In₉AgNi₅ (space group P31m, No. 157), neutral indium-on-nickel antisite defect (In_Ni) (next to 8 In and 3 Ni), 30-site supercell
functional: HSE06
density of states within about 0.4 eV of the Fermi level: 0.200 states/eV per atom

Ti2Rh (space group I4/mmm)
functional: LDA
density of states within about 0.4 eV of the Fermi level: 0.670 states/eV per atom